Computed values

Q: What does PBE give for a thin film exposing the (010) face of Zn2Al3 (around 14 Å thick, {110} surface in the parent cubic setting, substitutional Ga on the outermost Al sites) (remark: doubtful)?
A: The D(E) averaged from about 0.2 eV below to about 0.2 eV above EF is 0.389 states/eV per atom.

Task: estimate the PBE result for ordered In0.4Al0.6P (100) (space group No. 44) (film 4.0 angstroms in thickness).
Answer: VBM depth below vacuum 5.7 eV

Q: What does PBE give for W2MoO9 (space group No. 65)?
A: The formation energy per atom is -2.1 eV per atom.

Task: estimate the PBEsol result for ordered Sc0.75In0.25N (010) (space group No. 12) (film 4.8 angstroms in thickness).
Answer: mean distance to the closest neighbouring atom 2.171 Å, slab thickness between the outermost nuclei 3.272 Å and min. internuclear distance 2.071 Å

Task: estimate the r2SCAN result for TiZrCN (110) (space group No. 123) (film 9.0 angstroms in thickness).
Answer: D(E) averaged from about 0.2 eV below to about 0.2 eV above EF 0.260 states/eV per atom

Q: What does PBEsol give for a substitutional Se impurity at the P site (Se_P) (next to 1 Si and 3 Zn) in ZnSiP2 (space group No. 160) (1 of 14 replaced)?
A: The unit cell dimension a is 3.797 Å, the unit-cell parameter c is 18.39 Å, the ⟨d⟩ from the doped site to its 4 NNs is 2.403 Å and the change in cell volume per atom is 1.155 %.

Task: estimate the r2SCAN result for a substitutional Sb impurity at the Se site (Sb_Se) (next to 3 Nb) in NbWS2Se2 (space group No. 156) (25% Sb-doped).
Answer: D(E) averaged from about 0.4 eV below to about 0.4 eV above EF 0.312 states/eV per atom

When bulk Ga2O3 (α, corundum, R-3c) is measured, the band gap is 5.1 eV.
Q: What does PBE+D3 give for alpha-Ga2O3 (0001) (space group No. 167) (film 9.0 angstroms in thickness)?
A: The calculated band gap is 2.9 eV.

Task: estimate the PBE result for a substitutional As impurity at the S site (As_S) in ZnS (space group No. 156) (1 of 18 replaced).
Answer: unit cell dimension a 3.848 Å, unit-cell parameter c 6.356 Å, ⟨d⟩ from the doped site to its 4 NNs 2.422 Å and change in cell volume per atom 0.876 %

Task: estimate the WC result for a neutral interstitial O atom (O_i) in ordered Zr0.5Ti0.5H2 (space group No. 12) (24-atom cell, chemical potentials of the pure elements) (remark: doubtful: it includes the strain energy of another functional's geometry).
Answer: E_f -3.2 eV

Q: What does HSE06@PBE give for Y2H6P3F3 (space group No. 150)?
A: The calculated width of the largest electronic gap close to EF is 4.212 eV and the calculated HOMO-LUMO gap is 4.212 eV.

Q: What does PBEsol give for CoFe (11-20) (space group No. 187) (film 7.4 angstroms in thickness) (remark: doubtful)?
A: The D(E) averaged from about 0.2 eV below to about 0.2 eV above EF is 2.571 states/eV per atom.

Q: What does RPBE give for ordered K0.5Na0.5Au (110) (space group No. 123) (film 10.7 angstroms in thickness)?
A: The surface formation energy is 0.3 J/m².

Task: estimate the MACE-MPA-0 (machine-learned potential) result for Pt2Co5Ni (space group No. 71).
Answer: Hill-averaged shear modulus GH 112.9 GPa, isotropic Young's modulus in the Voigt–Reuss–Hill (VRH) scheme 289.1 GPa, ω_max(Γ) of the simulation cell 250.1 cm⁻¹, mixing energy relative to PtNi3 and PtCo3 in the Cmmm structure -3.34 meV per atom, Poisson's ratio from the Hill-averaged bulk and shear moduli 0.281 and polycrystalline longitudinal sound velocity 5.448 km/s

Task: estimate the r2SCAN+rVV10 result for a substitutional B impurity at the N site (B_N) (site 3 of 4) in Zr8CN7 (space group No. 12) (14.3% B-doped).
Answer: D(E) averaged from about 0.4 eV below to about 0.4 eV above EF 0.276 states/eV per atom

Q: What does PBE give for Pb6S5Se (space group C2/m)?
A: The calculated minimum vertical band gap is 0.476 eV.